First-principles data

According to HSE06, a C atom (bonded to 3 Si at 1.80 to 1.85 Å; 1.6 Å from the defect's centre; 0.9 Å into the 4H-SiC from the interface at the C face (000-1) of 4H-SiC) at interstitial H (charge -1; 0.5 Å into the amorphous SiO2 from the interface at the C face (000-1) of 4H-SiC) in a stack of nitrided SiO$_{2}$ layer on the basal faces of 4H-SiC (remark: one small model of the interface; its carriers may lie in a trap of the stack's own; the H stays a proton, with its electrons on the stack's own atoms) has a q$_{IAO}$(C) in the ground state of -1.20 e.